Compound & System & Method & Remark & Electrostatic potential difference at s = 0.28 Å (top vacuum minus bottom vacuum) [V] & Electrostatic potential difference at s = 0.56 Å (top vacuum minus bottom vacuum) [V] & Electrostatic potential difference at s = 0.84 Å (top vacuum minus bottom vacuum) [V] & Electrostatic potential difference at s = 1.14 Å (top vacuum minus bottom vacuum) [V] & Electrostatic potential difference at s = 1.43 Å (top vacuum minus bottom vacuum) [V] & Electrostatic potential difference at s = 1.7 Å (top vacuum minus bottom vacuum) [V] \\
\hline
a CuInP2S6-type monolayer of CuLaP2S6 & uniform polarization reversal at fixed lattice, starting with the dipole pointing down, s is the path length over all atoms & r²SCAN+rVV10 & not checked against measurements & 0.00 & 0.00 & -0.02 & -0.06 & -0.05 & 0.00 \\